First-principles data

According to TASK, Ti on Si's site near the interface of Si4O5N2 on Si(001) (3.1 Å into the Si from interface 1) (remark: one site in one model; shallow levels aren't counted) has a stable charge state at the Si VBM of 0.00 e and a charge state of lowest formation energy at the Si conduction band minimum of -1 e. According to TASK, interstitial H near the interface of nitrided SiO2 on Si(110) (amorphous SiO2 layer, 0.5 Å away from interface 1, bonded to 1 nitrogen when the charge is +1 and to 1 silicon when it is -1) (remark: one site in one model; shallow levels aren't counted) has a stable charge state at the Si VBM of 1 e and a charge state of lowest formation energy at the Si conduction band minimum of -1 e. At the DFT-HSE06 level, an O vacancy with added 2 H near the interface of La-doped HfO2/SiO2 on Si(001) (depth 0.2 Å in the amorphous HfO2, from interface 2 (the first interface between SiO2 and HfO2)) (remark: one site in one model; shallow levels aren't counted; the passivant doesn't stay bonded at the defect; its depth differs with its charge) shows a stable charge state at the Si VBM of 4 e and a charge state of lowest formation energy at the Si conduction band minimum of 0.00 e. At the TASK level, a missing Si atom close to the Si2N2O/Si(001) heterointerface (5.2 Å from interface 1 into the Si, bonded to 4 Si atoms) (remark: one site in one model; shallow levels aren't counted; a nearby site is lower; a lower state of another sort isn't counted) shows a stable charge state at the Si VBM of 0.00 e and a charge state of lowest formation energy at the Si conduction band minimum of -2 e. According to DFT-HSE06, a V_O–NH complex near the HfO2/Si(001) interface (located 0.3 Å into the amorphous HfO2 film from interface 1, the upper (001) silicon surface) (remark: one site in one model; shallow levels aren't counted; the passivant doesn't stay bonded at the defect; includes a wider rearrangement of the stack; its depth differs with its charge) has a stable charge state at the Si VBM of 2 e and a charge state of lowest formation energy at the Si conduction band minimum of 0.00 e.